hexagonal Cr4AuGaC2 (P-6m2, no. 187), neutral vacant carbon site, 32-atom supercell
functional: DFT-HSE06
DOS within ~0.4 eV of EF: 0.453 states/eV per atom

tetragonal U2Co2Sn (P4/mbm, no. 127)
functional: DFT-PBEsol
cell volume per atom: 17.4 Å³ per atom